Calculated properties

α-cristobalite SiO$_{2}$(101) with a single-silanol density of 4.9 nm⁻², band of the bend of OH bonded to Si (mixed with the Si-O stretch of OH bonded to Si; motion of the slab's own bonds; the lower in wavenumber of 2 such; one mode per cell) at the reacting site before the step Hf-O-H* + SiMe3(NMe2) → Hf-O-SiMe3* + HNMe2 (earlier: HfCl4 binds at O-H and loses Cl as HCl, then H2O replaces the grafted group's Cl with OH, releasing HCl (three times)), supercell cross-section 1.6 nm²; rev-vdW-DF2 (remark: not checked against measurements); absolute IR intensity A per cell (E-field perpendicular to the surface): 6.4 km/mol
Si(111), with one OH on each top Si atom, band of the antisymmetric C-H stretch of CH3 bonded to Si (6 modes per cell) at the reacting site after the step O-H* + SiMe3(NMe2) → O-SiMe3* + HNMe2, 1.2 nm² cell; r2SCAN+rVV10 (remark: not checked against measurements; an idealized termination; the product may have lower forms); absolute IR intensity A per cell (E-field perpendicular to the surface): 15 km/mol
β-Si3N4(0001) with 6.0 NH2 and 6.0 NH per nm², band of the bend of NH bonded to two Si (the highest in wavenumber of 3 such; one mode per cell) at the reacting site after the step N-H* + HfI4 → N-HfI3* + HI, 1.5 nm² cell; PBEsol (remark: not checked against measurements; the product may have lower forms; rough, from few k-points); IR intensity per cell summed over both in-plane directions: 370 km/mol